DFT results

At the PET-OMAD-S (machine-learned potential) level, AgNaCl2 [No. 164] shows a heat of formation of -1.12 eV atom⁻¹. According to WC, In [No. 191] has a computed band-gap energy of 0.00 eV. Experimentally, In (I4/mmm) has a band gap of 0 eV (a metal, no gap). At the GGA-PBEsol level, NiAg [Pm-3m] (remark: doubtful) shows a DOS near E_F (about ±0.2 eV) of 1.199 states/eV per atom and a near-E_F spin polarization of -53.54 %. At the GGA-PBE level, Ru2CeSi2 [No. 139] (-1% biaxial strain parallel to (100)) shows a total magnetic moment per atom of 0.00 μB/atom. According to PBEsol0, NbTaK2O6 [No. 123] (+1.8% [001]/[100] shear strain) (remark: doubtful: it includes the strain energy of another functional's geometry) has a strain energy E_s of 1.173 meV/atom. According to MACE-MPA-0 (machine-learned potential), Zr2BiNaO6 [No. 99] has a heat of formation of -2.66 eV atom⁻¹. At the LDA level, VTiO4 [No. 31] shows a max. atomic spin moment m_s of 0.884 μ_B. According to GGA-PBE, ordered WGe0.2Si1.8 [No. 42] (-0.8% uniaxial deformation along [010]) has a largest W–ligand distance in the first coordination shell of 2.674 angstrom and an average Poisson strain of 0.110 %. According to PBE+D3(BJ), In3GaO6 [R3] (+2.25% shear strain between [0001] and [11-20]) (remark: doubtful) has a m_h* (harmonic average over directions) of 1.743 mₑ. At the GGA-PBE level, Ho8Nd4Co5Bi [Immm] shows a cell volume per atom of 25.3 Å^3/atom. At the GGA-PBEsol level, NbTaNa2O6 [No. 146] (-1% biaxial strain parallel to (0001)) shows a perpendicular strain ε_⊥ along the (0001) normal of 0.751 %. According to PW91+U, Ni3Pd3Rb4S8 [No. 5] has a m_h* (harmonic average over directions) of 2.521 mₑ.